Computed values

system of one Se atom and a single unsupported 1H-WS2 sheet without defects | r2SCAN+rVV10 (remark: barely checked against measurements) | energy released on binding the free atom at its most stable site 1.35 eV
Al2Cu [I4/mcm, tetragonal], interstitial O paired with W substituting for Al, θ-phase, 96 lattice sites per supercell, pair distance 2.22 Å, sharing no host neighbours, O sitting next to 3 Al atoms | r2SCAN (remark: not checked against measurements; the interaction reaches far, so further shells and periodic images may matter) | binding energy Eb (positive values indicate an attractive interaction) -0.823 eV
Mo [Im-3m], Ti-S pair (Ti on Mo's site and S on Mo's site), 108-site supercell, 4.30 Å apart, on lattice sites 4.46 Å apart, sharing 2 host neighbours | r2SCAN (remark: this method missed its lab check on indium's pairs in Cu and Ag) | binding energy Eb (positive values indicate an attractive interaction) -0.011 eV
one Sc atom on free-standing monolayer GaS with one S vacancy in the upper face | rev-vdW-DF2 on r2SCAN+rVV10 geometries (remark: the same calculation in r2SCAN+rVV10 missed its lab check; a lower state that displaces an atom of the sheet isn't counted) | binding strength at the deepest site, measured from the isolated atom (positive if bound) 3.63 eV | lowest-energy-site energy with respect to an adatom on the pristine monolayer -2.24 eV
Ag [Fm-3m, cubic], substitutional In-Ni pair (both on Ag sites), cell with 108 lattice sites, actual separation 2.76 Å, nominal site separation 2.90 Å, 4 mutual host neighbours | RPBE on rescaled r2SCAN geometries (remark: the same calculation in r2SCAN missed its lab check on indium's pairs in Cu and Ag) | binding energy Eb (positive values indicate an attractive interaction) 0.080 eV
NiSi [Pnma, orthorhombic], As–O complex, with As substituting for Si and O sitting off-center in the Ni vacancy,, isostructural with MnP, 96 atomic sites per supercell | r2SCAN (remark: not checked against measurements; may include binding to the vacancy beside O) | binding energy Eb in the most energetically favorable arrangement identified (positive values indicate attraction) 0.531 eV
AlRu [Pm-3m, cubic], C_i-H_i defect pair, CsCl-type structure, 108-site supercell, separation 3.10 Å, 1 shared host neighbour, C with 2 Al and 4 Ru neighbours, H with 2 Ru and 2 Al neighbours | RPBE on rescaled r2SCAN geometries (remark: not checked against measurements) | binding energy Eb (positive values indicate an attractive interaction) -0.015 eV
isolated Sr atom on defective free-standing ML 1T-HfSe2 (one V_Se, upper Se sublayer) | rev-vdW-DF2 on r2SCAN+rVV10 geometries (remark: the same calculation in r2SCAN+rVV10 missed its lab check) | binding strength at the deepest site, measured from the isolated atom (positive if bound) 2.92 eV | lowest-energy-site energy with respect to an adatom on the pristine monolayer 0.23 eV
Rh [Fm-3m], Cl-O pair (Cl on Rh's site and interstitial O), 108-site supercell, 4.24 Å apart, sharing 1 host neighbour, O beside 4 Rh | r2SCAN (remark: not checked against measurements; the interaction reaches far, so further shells and periodic images may matter) | binding energy Eb (positive values indicate an attractive interaction) 0.127 eV
Cu [Fm-3m], Co-Mn pair (Co on Cu's site and Mn on Cu's site), 108-site supercell, 3.57 Å apart, on lattice sites 3.57 Å apart, sharing 4 host neighbours, parallel moments | r2SCAN (remark: this method missed its lab check on indium's pairs in Cu and Ag; a lower filling of the d orbitals may be missing) | binding energy Eb (positive values indicate an attractive interaction) 0.012 eV
1T-TiS2 monolayer, free-standing, with adjacent upper-face and lower-face S vacancies at minimum separation and one Sr atom | r2SCAN+rVV10 (remark: this method missed its lab check; includes a lasting relaxation of the sheet; the empty opening is metastable) | binding strength at the deepest site, measured from the isolated atom (positive if bound) 4.92 eV | transition-state energy for penetration relative to the free atom -2.97 eV | energy relative to bulk Sr at its deepest site -2.94 eV | E_f of the penetration transition state (μ_Sr = bulk Sr) -0.99 eV | lowest-energy-site energy with respect to an adatom on the pristine monolayer 0.07 eV | energy difference between the penetration transition state and an adatom on the pristine sheet, positive if the transition state is higher 2.02 eV
Al [Fm-3m, cubic], N_i-O_i defect pair, 108-site cell, pair separation 3.24 Å, no common host neighbours, N with 4 and O with 4 Al neighbours | PBEsol on rescaled r2SCAN geometries (remark: not checked against measurements; the interaction reaches far, so further shells and periodic images may matter) | binding energy Eb (positive values indicate an attractive interaction) 0.071 eV